DFT results

Formula	System	Theory	Remark	VBM depth below vacuum [eV]
As₂O₃	two-dimensional structure	DFT (PBE)	-	6.20
BN	two-dimensional structure	revPBE+D3	-	5.82
ordered In₀.₅Ga₀.₅Se₀.₇₅Te₀.₂₅	two-dimensional structure, in-plane ε_xx = ε_yy = +0.75%	WC	doubtful	5.21
MoSeTe	two-dimensional structure	DFT (PBE)	-	5.02
ordered ZrS₁.₅Se₀.₅	two-dimensional structure, in-plane ε_xx = ε_yy = +0.8%	DFT (PBEsol)	-	6.70
GeSb2Se2Te2	sheet	HSE06@PBE	doubtful: the step to a band edge, which was taken from another method's bands, may not hold here	5.95
ordered Bi₂S₁.₅Te₁.₅	two-dimensional structure, uniaxially strained in-plane by +3%, normal to a shortest lattice vector	DFT (PBE)	doubtful	5.33
ordered SnS₁.₅Se₀.₅	two-dimensional structure	DFT (PBEsol)	doubtful	6.12
ordered Mo₀.₅W₀.₅Se₂	two-dimensional structure	rev-vdW-DF2	-	5.36
WTe₂	two-dimensional structure, in-plane ε_xx = ε_yy = +1%	WC	-	4.74
Bi₂SSeTe	two-dimensional structure, in-plane ε_xx = ε_yy = +1.5%	DFT (PBEsol)	doubtful	5.98
ordered WSe₁.₅Te₀.₅	two-dimensional structure, +2.25% in-plane uniaxial strain perpendicular to the shortest lattice vector, other dimensions fixed	PBE0@PBE	doubtful	5.75
GeSb₂SeTe₃	two-dimensional structure, +3.6% in-plane uniaxial strain perpendicular to the shortest lattice vector, other dimensions fixed	DFT-LDA	doubtful	5.81
InGe₂SbS₅	two-dimensional structure, in-plane ε_xx = ε_yy = +3.6%	DFT (r2SCAN)	doubtful	5.87
MgO	sheet	hybrid DFT (HSE06)	-	5.99
InSe	two-dimensional structure	DFT (r2SCAN)	-	5.66